Simulation summary

compound; functional; remark; standard deviation over sites of the filled Kohn-Sham level of H (charge -1) [eV]
H_i defect in amorphous Ga-Sn oxide, cation ratio Ga:Sn = 1:1; HISS; "a learned potential made the glass; leaves out levels buried in the valence band"; 0.26